DFT results

| Formula | Space group | System | Method | Remark | Result |
|---|---|---|---|---|---|
| Mg atom inserted into amorphous La2Si2O7 | - | charge state q = +2, arithmetic mean over cells | HSE06 on r²SCAN geometries | not checked against measurements; a learned potential made the glass; a lower path may be missing; the glass settles at the lowest site, which raises the barrier | diffusion barrier for 10 Å of travel starting at the global-minimum site 3.00 eV |
| MoC | P-6m2, No. 187 | Mn dissolved, chemical potentials bounded by the elemental phases or spontaneous vacancy formation, competing compounds not considered | r2SCAN | not checked against measurements | Q_int (equilibrium, Mo-rich, from the most stable site) 6.28 eV; Q_int (equilibrium, C-rich, from the most stable site) 6.71 eV |
| Si0.5Ge0.5(100)-2×1:H (one per dimer atom) after H→F exchange at 1.6 per nm² | - | recoil ejection of SiF from the surface, Si at z_top − 1.55 Å (z_top = highest atom), SiF kicked as one unit along the outward normal, bonded to the surface via 1 Si-Si and 2 Si-Ge, A = 1.22 nm², T = 0 K | r²SCAN+rVV10 on r²SCAN geometries | not checked against measurements | energy to remove a neutral SiF fragment to infinity without any relaxation 6.22 eV |
| gas-phase ligand exchange between Nb(C2H5)F4 and Zn(C2H5)2 to form Nb(C2H5)2F3 and Zn(C2H5)F | - | - | PW6B95-D3(BJ)//ωB97X-D3(BJ) | not checked against measurements; the saddle lies below the separated products | singlet TS enthalpy relative to isolated reactants (T = 298 K) -14.5 kJ/mol |
| hexagonal GaN | - | Ga-site Pt, charge +1, spin 1, about Cs symmetry, nucleus: Ga with 4 N at 1.93 to 1.99 Å, 3.24 Å from the atom with the most spin, mean of 2 alike | HSE06 | the ground state is unsure; the isotropic part lacks core polarization | isotropic hf interaction constant a of ⁶⁹Ga 11.8 MHz; axial hyperfine coupling constant b of ⁶⁹Ga (with A∥ = a + 2b) 1.95 MHz |
| extra La atom in porous organosilicate glass (SiCOH) with two methyl groups to three Si | - | q = +1, EF = Eg/2 above the VBM, average of the lowest-energy sites of all cells | r2SCAN | not checked against measurements; the glass is a bond-switching model | solution energy with bulk lanthanum as the reference state -0.75 eV; E_sol (ref. free La atom) -4.68 eV |
| clean Pt(111) | - | Hf atom (bonded to 3 N and 5 C) of intact adsorbed HfCp(NMe2)3, coverage = 0.94/nm2 | RPBE ΔSCF on r²SCAN+rVV10 geometries | its lab check passed, but had no case like this; its calibration, in a metal, may not carry over; less sure for a transition metal in a compound | BE(Hf 4f7/2) relative to the Fermi edge with single-line experimental calibration 16.02 eV |
| amorphous In-Ga-Zn oxide (In:Ga:Zn = 1:3:2) | - | O atom (bonded to 2 In and 1 Ga; 3.25 Å from the defect) at an O vacancy (charge +2; the missing O was bonded to 1 In, 2 Ga and 1 Zn; nearest metals In at 2.1 Å, Zn at 2.3 Å, Ga at 2.4 Å, Ga at 2.4 Å and In at 2.8 Å) | HSE06 on r²SCAN geometries | such values missed their lab check; a learned potential made the glass | C_Q(¹⁷O) 4.60 MHz |
| elementary step NH3* → NH2* + H* on F-covered Mo(321) with 10.8 preadsorbed F atoms per nm² | - | lateral cell area: 1.11 nm² | rev-vdW-DF2 | this method missed its lab check on clean surfaces' barriers; any barrier to entering the layer is left out | apparent activation barrier, referenced to the gas-phase reactant 0.18 eV |
| amorphous indium-gallium oxide (1:2 In:Ga) | - | In atom (bonded to 5 O; 3.08 Å from the defect) at an O vacancy holding two H (charge 0; as two H on metals; the missing O was bonded to 2 In and 1 Ga; nearest metals Ga at 1.9 Å, Ga at 2.7 Å, In at 2.9 Å, Ga at 3.2 Å and In at 3.3 Å) | LAK on r²SCAN geometries | such values missed their lab check, which had only other elements; a learned potential made the glass | QCC C_Q for In-115 193 MHz |
| Ir | Fm-3m, No. 225 | surface step with line direction [001] on the (110) plane, no reconstruction, monolayer-high, from the (320) vicinal surface with 6.8 Å wide terraces | RPBE on rescaled PBEsol geometries | rough, as it depends on the slab's thickness; such dipoles came out smaller than the few measured ones | dipole moment per step-edge period μ_step (positive for a work function decrease) 0.003 D |
| SiH3CH3 adsorbed on Si-terminated IrSi(011) (axes b < a < c) precovered with 2.5 CH2CHCH2 per nm² | - | lateral cell area: 1.57 nm² | rev-vdW-DF2 | this method missed its lab check on clean surfaces; it may split as it lands | adsorption energy penalty vs. the clean surface (positive = weaker binding) 0.08 eV |
| OH-terminated α-cristobalite SiO2(101) bearing 4.9 single Si–OH groups per square nanometer | - | Si atom (in C2H6ClO3Si; bonded to O, C and Cl, and to O of the surface) of the adsorbed product of the step O-SiMe2Cl* + O3 → O-SiMeCl(OOOMe)* (earlier: SiMe2Cl2 binds at O-H and loses Cl as HCl), coverage = 0.61/nm2 | r²SCAN on r²SCAN+rVV10 geometries | the product may have lower forms | Bader atomic charge q(Si) in the electronic ground state 3.02 e; QTAIM charge of Si in the presence of the core hole, including the hole's charge 2.70 e; ΔN_Bader of the adsorbate (core-hole state minus ground state, overestimates charge transfer) 0.21 |
| anatase-phase TiO2 in which 2 La and 1 W replace Ti atoms in a cell of 16 formula units | - | minimum-energy configuration among those examined, no residual stress, sp. gr. P1, anatase parent-cell axes (a ≤ b), monodomain at constant strain and 0 K | PBEsol | the same calculation in r2SCAN+rVV10 missed its lab check; the cell is polar, so this may be a frozen ferroelectric's response | smallest eigenvalue of the static dielectric tensor 24.6; middle eigenvalue of the static dielectric tensor 47.4; static dielectric constant εs (largest principal component) 60.7 |
| hydroxylated monoclinic HfO2(-111), with 2.3 terminal OH and 2.3 bridging OH per nm² | - | band of the bend of OH bonded to two Hf (the 2nd highest in wavenumber of 5 such; one mode per cell) at the reacting site before the step O-H* + RuCp2 → O-Ru(C5H5)* + CpH, 1.3 nm² cell | PBEsol | such values missed their lab check in r2SCAN+rVV10 | ω_harm 1035 1/cm |
| clean (10-10) surface of AlN | - | C atom (in C6H18N3Ti; bonded to 3 H and N; C-N 1.46 Å) of the adsorbed product of the step Ti(NMe2)4 → Ti(NMe2)3* + NMe2*, coverage = 1.08/nm2 | r²SCAN on r²SCAN+rVV10 geometries | the product may have lower forms | Bader atomic charge q(C) in the electronic ground state 0.33 e; QTAIM charge of C in the presence of the core hole, including the hole's charge -0.79 e; ΔN_Bader of the adsorbate (core-hole state minus ground state, overestimates charge transfer) 0.19 |
| substitutional chlorine impurity (Cl_O) in an amorphous oxide of Ga and Zn in the atomic ratio 1:5 | - | site mean | HSE06 | a learned potential made the glass; not checked against measurements | energy of reaction of ½Cl2 with the oxygen vacancy of charge 0 to give a filled site of charge +1 (Fermi level at the bottom of the conduction band, negative if energetically favourable) -1.78 eV; energy of reaction of ½Cl2 with the oxygen vacancy of charge +2 to give a filled site of charge +1 (Fermi level at the bottom of the conduction band, negative if energetically favourable) -2.75 eV |
| polar orthorhombic ZrO2 (Pca2₁) with N on 3.12% of anion sites, charge-compensated by vacancies on 1.56% of O sites | - | pseudomorphic to the polar phase's (111) plane biaxially strained by 0%, adopting its own minimum-energy orientation, Zr32O61N2 cell | HSE06 on r²SCAN+rVV10 geometries | not checked against measurements | ΔE vs. polar Pca21 film 0.0 meV per formula unit |
| [NbO(C3H2O4)(C3H3O4)(H2O)2] (solvent: water) | - | distorted pentagonal bipyramidal, singlet, ligand bound by 4 carboxyl O, protonated at carboxyl O; ligand, in any protonation state: malonate | B3LYP-D4/C-PCM with no outer waters | - | shortest Nb–ligand bond distance among the carboxyl O donors 2.023 Å; largest distance from Nb to a coordinated carboxyl O atom 2.235 Å; Nb–O(oxido) bond length 1.714 Å; distance from Nb to the nearest coordinated water oxygen 2.218 Å; longest Nb–water bond distance 2.364 Å |
| the gas-phase protolysis TiCl3F + HCl → TiCl4 + HF | - | - | r²SCAN-D4//ωB97X-D3(BJ) | the same calculation in ωB97M-V missed its lab check on transition metals' reaction enthalpies | ΔH_rxn at 298 K 27.8 kJ/mol |
| zinc-blende GaP | F-43m, No. 216 | Ga-site Pt, charge +1, spin 1, about Cs symmetry, nucleus: P with 4 Ga at 2.36 Å, 5.95 Å from the atom with the most spin, mean of 2 alike | r²SCAN on HSE06 geometries | the ground state is unsure | Voronoi spin population of the atom 0.029 electrons |
| amorphous indium-zinc oxide (1:1 In:Zn) | - | O atom (bonded to 1 In and 2 Zn; 2.52 Å from the defect) at an O vacancy with one H 2.0 Å away (charge -1; as H on metal; the missing O was bonded to 1 In and 3 Zn; the metals nearest to the vacant site are In at 1.6 Å, Zn at 1.9 Å, Zn at 2.1 Å, Zn at 2.6 Å and Zn at 3.3 Å) | r2SCAN | not checked against measurements; a learned potential made the glass; it may ionize in a larger cell; metals trap two of the electrons, and in HSE06 such forms are almost never as stable as charge +1; without the cell's charged background, about 0.2 eV higher per unit of positive charge; with the core hole its sign may differ | initial-state O 1s core-level shift (CLS) from the mean O binding energy in the defect-free film -0.40 eV; initial-state O 1s core-level binding energy shift relative to the same atom in the defect-free structure -0.36 eV |
| In_2 adsorbed on pristine β-Si3N4(0001) | - | lowest-energy structure lying parallel to the surface | r²SCAN+rVV10 | the surface is metastable, as it has a lower form | shortest intracluster In–In distance 2.81 Å; d_min(N_surf) 2.35 Å; cluster net charge from Bader analysis 1.18 e; total Hirshfeld spin moment of the cluster 0.0 Bohr magnetons; binding energy of the cluster to the surface, relative to the free cluster in the same frozen geometry (positive if bound) 5.52 eV |
| clean GaAs(001)-c(4×4)α surface | - | reaction In(CH3)3(g) → In(CH3)2* + CH3* (dissociative adsorption; In(CH3)2 goes to the As atom and CH3 to the Ga atom) at the two atoms of one dimer (bare Ga and bare As), central member of a block of dimers, supercell area 1.28 nm² | rev-vdW-DF2//r²SCAN+rVV10 | not checked against measurements | adsorption energy before reaction (negative if bound) -0.50 eV |